At the r²SCAN+U+rVV10 level, CsV₂Br₆ (cesium vanadium bromide) [C2/m, No. 12] shows a density of states at the Fermi level of 0.41 per eV per atom.